Calculated properties

Formula; System; Theory; Remark; Result
aqueous cleavage of the Ge-O bond in Ge(GeH₃)₂(OH)-OGeH₃ (cluster model of germanium's native oxide) by HCl; 3 extra explicit H2O, [preassociated etchant] = 1 M, associative mechanism; PBE0-D3(BJ)/SMD//B3LYP-D4; "this method missed its lab check; in ωB97M-V/SMD it lies below a neighboring minimum, so is no barrier from that side"; Gibbs free energy change ΔG on going from the separated reactants to the second TS (Ge–O scission) at 25 °C 9.7 kJ/mol
cleavage of the Si–O bond by HF in water for the Si(OSiH₃)₂(OH)-OH cluster model of SiO₂; extra explicit waters: 3, etchant: 1 M, mechanism: associative; DLPNO-CCSD(T)/CBS//B3LYP-D4 plus ωB97M-V/SMD solvation; this method missed its lab check; "ΔG(TS2, 3 H transfers) vs. separated reactants at 25 °C 62.6 kJ/mol; G(INT3, adduct) − G(separated reactants) at 25 °C 26.2 kJ/mol"
H₃PO₄-promoted hydrolytic cleavage of the Si–O bond of Si(OH)₃-OSi(NH₂)₃ (a cluster representing silicon oxynitride) in water; extra explicit waters: 3, etchant: 1 M, mechanism: associative; ωB97M-V/SMD//B3LYP-D4; "this method missed its lab check; in ωB97M-V/SMD it lies below a neighboring minimum, so is no barrier from that side"; "ΔG(TS2, 2 H transfers) vs. separated reactants at 25 °C 60.2 kJ/mol; G(TS3, Si-O breaking) − ΣG(isolated reactants) at 25 °C 54.9 kJ/mol"
In-O bond-breaking reaction in wet etching of In silicate (cluster model [In(OH)₃-OSi(OH)₃]⁻) by aqueous HCl; via initial addition of the incoming ligand to the metal, 1 M etchant as a preformed complex, 3 added explicit waters; PBE0-D3(BJ)/SMD//B3LYP-D4; "this method missed its lab check; includes the metal's uptake of water; the metal may hold too few waters; forms with a further bridge, which can be much lower, were left out"; ΔG(TS2, 2 H transfers) vs. separated reactants at 25 °C -46.7 kJ/mol
aqueous cleavage of the Si-Si bond of SiH-Si at a corner of a ten-atom cage cut from silicon and capped with H, as on a (111) face (a cluster model of silicon) by water (helped by H3PO4); extra explicit waters: 3, etchant: 1 M, mechanism: associative; ωB97M-V/SMD//B3LYP-D4; "this method missed its lab check; in ωB97M-V/SMD it lies below a neighboring minimum, so is no barrier from that side"; "Gibbs free energy of TS2 (Si–Si bond cleavage) relative to the separated reactants at 25 °C 143.5 kJ/mol; G(TS3, 2 H transfers) − ΣG(isolated reactants) at 25 °C 135.2 kJ/mol"
NH₃-facilitated splitting of the Si–N linkage of Si(NH₂)₂F-N(SiH₃)₂ (a molecular model of silicon nitride) by water in aqueous media; extra explicit waters: 3, etchant: 1 M, mechanism: associative; LC-ωPBE-D3(BJ)/SMD//B3LYP-D4; "this method missed its lab check; in ωB97M-V/SMD it lies below a neighboring minimum, so is no barrier from that side"; "Gibbs free energy of the second transition state (H transfer) relative to the separated reactants at 25 °C 30.9 kJ/mol; G(TS3, H transfer) − G(isolated reactants) at 25 °C 14.4 kJ/mol; fourth transition-state free energy with respect to infinitely separated reactants (hydrogen transfer, 25 °C) 25.7 kJ/mol; relative Gibbs energy of transition state 6 (separated reactants = 0), H transfer, 25 °C 19.0 kJ/mol"
Ge–Ge bond cleavage by water in the Ge cluster model Ge(GeH₃)(OH)₂-GeH₃ in the aqueous phase; in neat water with 6 additional explicit waters, direct route without adduct formation; PBE0-D3(BJ)/SMD//B3LYP-D4; "this method missed its lab check; in ωB97M-V/SMD it lies below a neighboring minimum, so is no barrier from that side"; Gibbs free energy of the second transition state (H transfer) relative to the separated reactants at 25 °C 106.6 kJ/mol
H₂F₃⁻-induced splitting of SiF₃-OSiH₃ (SiO₂ model cluster) at its Si–O bond under aqueous conditions; extra explicit waters: 3, etchant: 1 M, mechanism: associative; LC-ωPBE-D3(BJ)/SMD//B3LYP-D4; this method missed its lab check; "free energy of the second transition state (Si-F bond formation with 4 hydrogen transfers) with respect to the isolated reactants at 25 °C 13.3 kJ/mol; ΔG(separated reactants → adduct Int2) at 25 °C -32.1 kJ/mol; G(TS3, Si-O breaking) − ΣG(isolated reactants) at 25 °C -5.8 kJ/mol"
aqueous cleavage of the Si-C bond of Si(OH)-CH2 at a corner of the cage Si4(CH2)6, whose other corners bear H (a cluster model of SiC) by acid hydrolysis with H3O⁺; extra explicit H2O: 3, etchant: 1 mol/L, mechanism: dissociative; ωB97M-V/C-PCM//B3LYP-D4; "this method missed its lab check; no saddle was found, so a constrained structure stands in for it; probably too high, as the hydronium must stay beside the bond"; Gibbs energy of the Si–O bond-forming transition state (TS2) at 25 °C measured from the reactants at infinite separation 79.4 kJ/mol
the aqueous oxidation of the Ge-Si bond of Ge(SiH3)(OH)2-SiH3 (a cluster model of SiGe) by H2O2; 1 further explicit water, etchant at 1 mol/L, multistep oxidation; DLPNO-CCSD(T)/CBS//B3LYP-D4 plus ωB97M-V/SMD solvation; "this method missed its lab check; no saddle was found, so a constrained structure stands in for it; in ωB97M-V/SMD it lies below a neighboring minimum, so is no barrier from that side"; Gibbs free energy change ΔG on going from the separated reactants to the second TS (Ge–Si scission) at 25 °C 97.1 kJ/mol
the aqueous cleavage of the Ge-O bond of GeH2(GeH3)-OH (a cluster model of germanium) by HF; 3 further explicit waters, etchant at 1 mol/L, associative path; ωB97M-V/SMD//B3LYP-D4; "this method missed its lab check; no saddle was found, so a constrained structure stands in for it"; Gibbs free energy change ΔG on going from the separated reactants to the second TS (Ge–O scission) at 25 °C 11.3 kJ/mol
the aqueous cleavage of the B-O bond of BF2-OSi(OH)3 (a cluster model of borosilicate glass) by F⁻; 3 further explicit waters, etchant at 1 mol/L, associative path; ωB97M-V/C-PCM//B3LYP-D4; "this method missed its lab check; the vibrations don't confirm a saddle"; Gibbs energy of the second transition state relative to the separated reactants (B-F forms, B-O breaks and H transfer, 25 °C) 11.9 kJ/mol
the aqueous cleavage of the Si-Ge bond of Si(GeH3)(OH)2-GeH3 (a cluster model of SiGe) by OH⁻; 4 further explicit waters, etchant at 1 mol/L, associative path; ωB97M-V/SMD//B3LYP-D4; "this method missed its lab check; in ωB97M-V/SMD it lies below a neighboring minimum, so is no barrier from that side"; Gibbs free energy change ΔG on going from the separated reactants to the second TS (Si–Ge scission) at 25 °C 0.4 kJ/mol
scission of the hafnium–oxygen bond of Hf(OH)₃-OY(OH)₂(H₂O), a cluster model of doped or mixed HfO₂, by H₃PO₄ in water; 3 additional explicit water molecules, 1 M etchant, pathway in which the metal first binds the incoming group; LC-ωPBE-D3(BJ)/SMD//B3LYP-D4; "this method missed its lab check; in ωB97M-V/SMD it lies below a neighboring minimum, so is no barrier from that side; includes the metal's uptake of water; the metal may hold too few waters; forms with a further bridge, which can be much lower, were left out"; Gibbs free energy of the second transition state (H transfer) relative to the separated reactants at 25 °C -170.0 kJ/mol
aqueous cleavage of the Si-O bond of Si(OH)2-O in the ring Si(OH)2O(SiH2O)3 (a cluster model of SiO2) by HF with H3PO4; 3 extra explicit H2O, [preassociated etchant] = 1 M, associative mechanism; ωB97M-V/C-PCM//B3LYP-D4; "this method missed its lab check; in ωB97M-V/SMD it lies below a neighboring minimum, so is no barrier from that side"; Gibbs energy of the Si–O cleavage/H-transfer transition state TS2 at 25 °C relative to the reactants at infinite separation 54.1 kJ/mol
the aqueous cleavage of the Si-N bond of Si(NH2)2(OH)-NHSiH3 (a cluster model of silicon nitride) by H3PO4; 3 further explicit waters, etchant at 1 mol/L, associative path; ωB97M-V/SMD//B3LYP-D4; this method missed its lab check; "ΔG(TS2, 2 H transfers) vs. separated reactants at 25 °C -25.6 kJ/mol; ΔG(separated reactants → adduct Int2) at 25 °C -57.1 kJ/mol; relative Gibbs energy of the third transition state (Si-O bond formation, 25 °C, separated reactants = 0) -18.1 kJ/mol"